Computed values

InPd (space group Pm3̄m) | DFT-LDA | N(E) within ~0.2 eV of E_F 0.382 states/eV per atom | average Fermi velocity 9.235 10⁵ m/s
Al₂CuPt₂CoTa₂ (space group P4̄m2) | MACE-MPA-0 (machine-learned potential) | lowest optical phonon frequency at Γ (imaginary shown as negative) -82.00 cm⁻¹
Mo₂Ta₃Nb₄ (space group P3̄m1), at 2 GPa | HSE06 hybrid DFT | mean atomic volume 17.1 A^3/atom
Sc5BiTe4 (space group Immm) | PET-MAD-S 1.6 (machine-learned potential) | lowest optical phonon frequency at Γ (imaginary shown as negative) 20.31 cm⁻¹
Cu₆Ni₅Mn (space group Immm), at 6 GPa | r2SCAN meta-GGA | longest Ni bond length in the first coordination shell 2.525 Å | volume strain ε_V -3.071 %
C₄H₇BrINSe₂ (space group Cc), on the lattice of C4H7BrINS2 | HSE06 hybrid DFT (remark: doubtful) | hole effective mass (harmonic mean over directions) 5.954 m0
ordered Hf₀.₇₅Zr₀.₂₅O₂ (space group Amm2) | DFT (PBEsol) | mean atomic volume 11.0 A^3/atom
Sr2NiCu (space group P63/mmc) | vdW-DF2 | E_f -0.28 eV per atom
Hg3Be2S5 (space group R3m), -3% uniaxial strain along [0001], other dimensions held | HSE06 hybrid DFT | calculated direct gap E_g,dir 1.254 eV
Cs2GeCl3Br (space group I4mm) | DFT (PBEsol) | mean atomic volume 33.9 A^3/atom
ZrNaPO₅ (space group C2/c) | HSE06 hybrid DFT | a 7.039 Å | unit-cell edge length b 8.714 Å | unit cell dimension c 7.486 Å | ρ_calc 3.614 g/cm³ | average nearest-neighbor distance 1.733 Å | angle between the a and c axes of the conventional cell 115.7 degrees
Ca3Sc2O6 (space group I4/mmm) | HSE06 hybrid DFT | calculated band gap 4.42 eV